First-principles data

With GLLB-SC, we obtain for TlHBr2 (I4/mcm) (strained +1.5% in shear between [110] and [001]) a hole effective mass m_h* harmonically averaged over directions of 0.707 m0.
Calculations on LuHOSe (P21/m) with EV93 (remark: doubtful) yield a hole effective mass m_h* harmonically averaged over directions of 0.822 m0.
With r²SCAN+D3(BJ), we obtain for C4H10N2S4 (P21/c) a volume per atom of 12.2 A^3/atom.
Calculations on Lu3Zn4Si2 (P-62m) with r²SCAN+SOC yield a volume per atom of 17.6 A^3/atom.
With DFT-PBEsol, we obtain for K2NiCoH6 (P-3m1) an elastic stiffness c13 of 3.49 GPa, an elastic stiffness c33 of 202.8 GPa, an elastic stiffness c44 of 7.34 GPa, a largest local spin magnetic moment μ_spin of 0.153 μ_B, a polycrystalline Poisson's ratio ν (Hill average) of 0.272 and a longitudinal acoustic velocity (polycrystalline average) of 4.539 km/s.
Calculations on TaCo2B (P21/c) with DFT-HSE06 yield a density of states within about 0.4 eV of the Fermi energy of 0.200 states/eV per atom.
With DFT-PBEsol, we obtain for Zn2SeTe (P3m1) a volume per atom of 25.1 A^3/atom.
Calculations on HfTaW2Si4C8 (Cm) with MGGAC yield a density of states within about 0.4 eV of the Fermi energy of 0.303 states/eV per atom.
Calculations on Au5CoCu4Bi2 (Cm) with DFT (LDA) (remark: not the ground state) yield a density of states within about 0.4 eV of the Fermi energy of 0.577 states/eV per atom, a spin polarisation near the Fermi level of -44.13 % and a largest local spin magnetic moment μ_spin of 1.426 μ_B.
Calculations on TlSe-type InGaSe2 (I4/mcm) (started as I4/mcm) with DFT-r2SCAN yield a formation energy per atom of -0.59 eV/atom.
With DFT-PBEsol, we obtain for AgCu3Al3 (R3m) a volume per atom of 13.9 A^3/atom.
With DFT-r2SCAN, we obtain for Ni4Sn3Sb (C2/m) a volume per atom of 17.0 A^3/atom.
Calculations on Cs4Se2TeS3 (Cc) (P1-type order, 38% pairs of dissimilar atoms) with PET-MAD-S 1.6 (machine-learned potential) (remark: doubtful: a label or description may not fit the structure that was computed) yield a total energy minus that of the P1 configuration in which 75% of pairs are unlike of -4.158 meV per atom.
Calculations on C3H9ClSi (P21/m) (at 8 gigapascals) with rVV10 yield a hole effective mass m_h* harmonically averaged over directions of 1.286 m0.
Calculations on SrTi3O7 (P21/m) (+2% uniaxial strain along [100], other dimensions held) with DFT-PBEsol yield a hole effective mass m_h* harmonically averaged over directions of 2.316 m0, a strain energy of 2.692 meV per atom and a longitudinal stress in uniaxial tension (+) or compression (−) of 3.855 GPa.
With DFT-PBEsol, we obtain for La2Sn2O5Se2 (I4/mmm) a theoretical energy gap of 0.00 eV.